When Cd₃O₂(SO₄) [#2] is calculated with r²SCAN, the calculated Eg (direct) is 2.20 eV.

When Ba2AcSbO6 [R-3] is calculated with HSE, the calculated Eg (direct) is 5.68 eV, the calculated electronic band gap Eg with SOC included is 5.21 eV and the calculated minimum direct band gap with spin-orbit coupling is 5.68 eV.